First-principles data

| Crystal | System | Functional | Remark | Surface stress f along the 7.14 Å cell axis (f > 0 for tension) [N/m] | Surface stress ⊥ 7.14 Å cell edge (+ tensile, − compressive) [N/m] | Absolute off-diagonal component of the surface stress tensor, with one axis along the 7.14 Å cell edge [N/m] |
|---|---|---|---|---|---|---|
| vacuum-separated Hf0.5Zr0.5O2 (111) slab containing 5 cation planes and constructed from the non-centrosymmetric orthorhombic structure (space group Pca2_1) | polar axis c, Hf and Zr in alternate planes, with 1 × (NH2⁻ added on the positive face and H⁺ added on the negative face) per 45 Å² cell | r2SCAN+rVV10 | not checked against measurements | 5.32 | 2.62 | 0.10 |